Computed values

Calculations on the (001) tetragonal TiVGe surface (P4/nmm) (t_film = 7.0 Å) with MVS yield a work function of 3.2 eV.

Calculations on the (10-10) hexagonal La₂CrAl₃ surface (P6₃/mmc) (t_film = 9.9 Å) with r2SCAN meta-GGA yield a work function of 2.8 eV.

With r2SCAN meta-GGA, we obtain for the (11-20) trigonal diiron silicide surface (P-3m1) (t_film = 5.8 Å) (remark: doubtful) a work function of 4.7 eV.

With HSE06 hybrid DFT, we obtain for a (101) film of TiAg (about 14 Å thick, with Cd for the outermost Ag) a work function of 4.1 eV.

Calculations on a (10-11) film of Mo2O3 (about 10 Å thick) with BEEF-vdW yield a work function of 4.2 eV.

With DFT-LDA, we obtain for the (110) tetragonal YScRhPt surface (P4mm) (t_film = 4.7 Å) a work function of 3.7 eV.

With HSE06 hybrid DFT, we obtain for the (110) monoclinic CaZn₃Ge₂ surface (C2/m) (t_film = 7.8 Å) a work function of 3.1 eV.

With DFT (PBEsol), we obtain for the (001) monoclinic IrBi₂ surface (C2/m) (t_film = 17.5 Å) a work function of 3.9 eV.

Calculations on the (001) surface of Rh5CuAl6 (Immm) (6.4 Å film) with HSE06 hybrid DFT yield a work function of 4.8 eV.

Calculations on a (11-20) film of BaPdAgZn (about 9 Å thick, with copper in place of the outermost silver) with mBEEF yield a work function of 3.2 eV.

Calculations on the (110) surface of Sc4ZrPd5 (P4/mmm) (9.1 Å film) with r2SCAN meta-GGA yield a work function of 3.6 eV.

Calculations on the (110) cubic Rh₂CuAl surface (Fm-3m) (t_film = 4.2 Å) with rev-vdW-DF2 yield a work function of 5.1 eV.

Calculations on a neutral missing S atom (Va_S) (next to 2 Mo and 1 V) in a sheet of MoVS₄ (36-site supercell) with r²SCAN+SOC yield a work function of 5.9 eV.

With HSE06 hybrid DFT, we obtain for the (100) orthorhombic Ag₂H₂F₅ surface (Immm) (t_film = 5.3 Å) a work function of 7.4 eV.

With vdW-DF2, we obtain for the (100) tetragonal CaNiO₃ surface (I4/mcm) (t_film = 10.1 Å) (remark: doubtful) a work function of 6.2 eV.

With r2SCAN meta-GGA, we obtain for the (001) cubic BaNiSn surface (P2₁3) (t_film = 3.4 Å) (remark: doubtful) a work function of 3.3 eV.